Q: What does LC-ωPBE-D3(BJ)/SMD//B3LYP-D4 give for the aqueous reaction C2H10O3Si3 (SMILES C[Si]1(C)O[SiH2]O[SiH2]O1) + H3PO4 → Si(CH3)2(OP(O)(OH)2)(OSiH2OSiH2OH) (undissociated molecules at 1 mol/L in pure water, no explicit solvent) (remark: checked against only a few measurements)?
A: The Gibbs energy of reaction at 25 °C is -1.1 kJ/mol.

Q: What does DLPNO-CCSD(T)/CBS//B3LYP-D4 plus ωB97M-V/SMD solvation give for the reaction of SiF3(CH2NH2) with H2O in water to give CH3(NH2) and SiF3(OH) (undissociated molecules at 1 mol/L in pure water, no explicit solvent) (remark: checked against only a few measurements)?
A: The Gibbs energy of reaction at 25 °C is -108.5 kJ/mol.

Task: estimate the r²SCAN-D4/SMD//B3LYP-D4 result for the aqueous reaction Br2 + Cd(OH)(SeH)(H2O)2 → CdBr(OH)(H2O)2 + SeHBr (undissociated molecules at 1 mol/L in pure water, no explicit solvent) (remark: checked against only a few measurements).
Answer: Gibbs energy of reaction at 25 °C -110.9 kJ/mol

Task: estimate the r²SCAN-D4/SMD//B3LYP-D4 result for the aqueous reaction H2O + H12OSi6 (SMILES O[SiH]1[SiH2][SiH2][SiH2][SiH2][SiH2]1) → SiH(OH)2(SiH2SiH2SiH2SiH2SiH3) (undissociated molecules at 1 mol/L in pure water, no explicit solvent) (remark: checked against only a few measurements).
Answer: Gibbs energy of reaction at 25 °C -73.3 kJ/mol